Within rSCAN, Se substituting for Sb (site 1 of 3) in Al6P2AsSb3 (space group P3m1) (1 in 12) (remark: doubtful: it includes the strain energy of another functional's geometry) is found to have a substitution energy of -0.50 eV.
Within r²SCAN, a substitutional copper impurity at the nickel site (Cu(Ni)) in epsilon-FeSi-type nickel monosilicide (1 in 16) is found to have a substitution energy of 1.65 eV.
Within GGA-PBEsol, Ru substituting for Zn in rock-salt ZnO (space group Fm-3m) (1 in 27) is found to have a substitution energy of 3.26 eV.
Within r2SCAN+rVV10, a substitutional gold impurity at the aluminum site (Au(Al)) in wurtzite aluminum nitride (1 in 36) (remark: doubtful: it includes the strain energy of another functional's geometry) is found to have a substitution energy of 8.70 eV.
A substitutional phosphorus impurity at the sulfur site (P(S)) (site 1 of 2) in monoclinic Ag₂Ga₂S₃Te (space group C2) (1 in 12) was studied in DFT-LDA (remark: doubtful: it includes the strain energy of another functional's geometry), where its substitution energy equals 1.59 eV.
Within DFT-LDA, Bi substituting for Se in ZrPtS2Se2 (space group P-3m1) (1 in 8) (remark: doubtful: it includes the strain energy of another functional's geometry) is found to have a substitution energy of 0.94 eV.
Within r²SCAN, a substitutional lutetium impurity at the manganese site (Lu(Mn)) in Heusler Co₂GeMn (1 in 8) is found to have a substitution energy of 0.60 eV.
Within DFT-LDA, a substitutional chlorine impurity at the selenium site (Cl(Se)) (site 2 of 3) in monoclinic Cd₂S₃Se₃Zn₄ (space group Pm) (1 in 6) (remark: doubtful: it includes the strain energy of another functional's geometry) is found to have a substitution energy of 0.53 eV.
Within r²SCAN, Ag substituting for Al (site 3 of 3) in RuAl6 (space group Cmcm) (1 in 24) is found to have a substitution energy of 0.49 eV.
Within r²SCAN, Al substituting for Mg in MgTaRuIr (space group F-43m) (1 in 8) (remark: doubtful) is found to have a substitution energy of -0.75 eV.
Within DFT-LDA, In substituting for Sn (site 3 of 3) in NbSn3S7Se (space group P3m1) (1 in 9) (remark: doubtful: it includes the strain energy of another functional's geometry) is found to have a substitution energy of 0.68 eV.
A substitutional strontium impurity at the titanium site (Sr(Ti)) in hexagonal Ti₃Al (trititanium aluminide) (space group P6₃/mmc) (1 in 18) was studied in rev-vdW-DF2 (remark: doubtful: it includes the strain energy of another functional's geometry), where its substitution energy equals 3.28 eV.
Within HSE, a substitutional manganese impurity at the scandium site (Mn(Sc)) (12-fold site) in hexagonal As₂MoSc₆ (space group P-62m) (1 in 18) is found to have a substitution energy of 0.67 eV.
Within MACE-MPA-0 (machine-learned potential), a substitutional sulfur impurity at the oxygen site (S(O)) (site 3 of 3) in monoclinic Lu₂Ge₂O₇ (lutetium pyrogermanate) (space group C2/m) (1 in 21) is found to have a substitution energy of 3.32 eV.
Within GGA-PBEsol, a substitutional gallium impurity at the silicon site (Ga(Si)) (site 1 of 2) in tetragonal P₄PdSi₃ (space group I-42m) (1 in 12) is found to have a substitution energy of -0.10 eV.
Within GGA-PBEsol, a substitutional niobium impurity at the vanadium site (Nb(V)) in orthorhombic NiPtRuV (space group Pmmm) (1 in 8) is found to have a substitution energy of -0.32 eV.
A substitutional lutetium impurity at the scandium site (Lu(Sc)) in orthorhombic Sc₂Si₃ (space group Fdd2) (1 in 12) was studied in SevenNet-l3i5 (machine-learned potential), where its substitution energy equals 0.18 eV.
Within WC, a substitutional lanthanum impurity at the scandium site (La(Sc)) (site 2 of 2) in rhombohedral YScO₃ (yttrium scandate) (space group R3) (1 in 8) (remark: doubtful: it includes the strain energy of another functional's geometry) is found to have a substitution energy of 0.25 eV.
Within r²SCAN, a substitutional lutetium impurity at the silver site (Lu(Ag)) in chalcopyrite silver gallium telluride (1 in 8) (remark: doubtful) is found to have a substitution energy of -0.36 eV.
A substitutional ruthenium impurity at the rhodium site (Ru(Rh)) in tetragonal PdRh₂ (space group I4/mmm) (1 in 18) was studied in r²SCAN, where its substitution energy equals 0.02 eV.
A substitutional phosphorus impurity at the silicon site (P(Si)) (site 1 of 5) in monoclinic Si₉Sn (space group Cm) (1 in 27) was studied in GGA-PBEsol, where its substitution energy equals 0.23 eV.
Within HSE, a substitutional tin impurity at the nickel site (Sn(Ni)) in epsilon-nickel nitride (1 in 18) (remark: doubtful: it includes the strain energy of another functional's geometry) is found to have a substitution energy of 0.80 eV.
Within HSE, a substitutional tungsten impurity at the molybdenum site (W(Mo)) in cubic Ba₂MoO₆Y (space group Fm-3m) (1 in 4) is found to have a substitution energy of -0.90 eV.
A substitutional germanium impurity at the indium site (Ge(In)) in tetragonal InPt₆Sc (space group P4/mmm) (1 in 4) was studied in r²SCAN, where its substitution energy equals 0.86 eV.
Within HSE, a substitutional zinc impurity at the aluminum site (Zn(Al)) (site 3 of 3) in triclinic Al₃GaInSb₅ (space group P1) (1 in 9) (remark: doubtful: it includes the strain energy of another functional's geometry) is found to have a substitution energy of 0.83 eV.
A substitutional tin impurity at the aluminum site (Sn(Al)) (site 1 of 2) in tetragonal Al₄AsSb₃ (space group I-42m) (1 in 16) was studied in PET-OMat-S+D3(BJ) (machine-learned potential), where its substitution energy equals 0.65 eV.
A substitutional cadmium impurity at the gold site (Cd(Au)) in tetragonal Au₄CaPd₂ (space group I4/mmm) (1 in 16) was studied in GGA-PBEsol, where its substitution energy equals -0.26 eV.
Within PET-OMAD-S (machine-learned potential), a substitutional gold impurity at the silver site (Au(Ag)) (site 2 of 3) in orthorhombic Ag₅Pd₃ (space group Cmmm) (1 in 20) is found to have a substitution energy of -0.17 eV.
Within MACE-MPA-0 (machine-learned potential), a substitutional scandium impurity at the calcium site (Sc(Ca)) in orthorhombic CaO₃Sr₂ (space group Fddd) (1 in 4) is found to have a substitution energy of -0.57 eV.
Within HSE, a substitutional indium impurity at the germanium site (In(Ge)) in tetragonal Ge₂Hf₂Pd (space group P4/mbm) (1 in 12) is found to have a substitution energy of 1.54 eV.
A substitutional iodine impurity at the tellurium site (I(Te)) in tetragonal Hg₄S₂SeTe (space group I-42m) (1 in 4) was studied in r²SCAN, where its substitution energy equals -0.08 eV.
S substituting for Se (site 3 of 4) in RbSb2Se4 (space group P-1) (1 in 24) was studied in HSE (remark: doubtful: it includes the strain energy of another functional's geometry), where its substitution energy equals 0.02 eV.